Simulation summary

w-AlN:Sc with Sc at 8.33% of cation sites, +2% biaxially strained (0001) film, disorder represented by a single Al44Sc4N48 SQS, concerted polarization flip through the flat-layered hexagonal structure by r²SCAN (remark: the same calculation in r2SCAN+rVV10 missed its lab check; real films switch at far lower fields) => intrinsic switching field from the maximum slope of the energy path, forward 25.9 MV/cm, intrinsic coercive field from the maximum slope of the switching path, backward 25.9 MV/cm
wurtzite-type AlN, stress-free, uniform polarization reversal through the layered hexagonal structure by r²SCAN+rVV10 (remark: this method missed its lab check; real films switch at far lower fields) => intrinsic switching field from the maximum slope of the energy path, forward 32.1 MV/cm, intrinsic coercive field from the maximum slope of the switching path, backward 32.1 MV/cm
Ti-substituted Pca2₁ Hf0.5Zr0.5O2, 6.25% of cation sites, ε = +2% (biaxial), (111) film, Hf15Zr15Ti2O64 SQS supercell, uniform P reversal, spacer and polar layers trading places by DFT-LDA (remark: the same calculation in r2SCAN+rVV10 missed its lab check; another path to the same state is lower; real films switch at far lower fields) => intrinsic switching field from the maximum slope of the energy path, forward 14.7 MV/cm, intrinsic coercive field from the maximum slope of the switching path, backward 14.8 MV/cm
w-GaN:Sc with Sc at 16.7% of cation sites, -1% biaxially strained (0001) film, disorder represented by a single Ga40Sc8N48 SQS, concerted polarization flip through the flat-layered hexagonal structure by r²SCAN (remark: the same calculation in r2SCAN+rVV10 missed its lab check; real films switch at far lower fields) => intrinsic switching field from the maximum slope of the energy path, forward 39.1 MV/cm, intrinsic coercive field from the maximum slope of the switching path, backward 39.3 MV/cm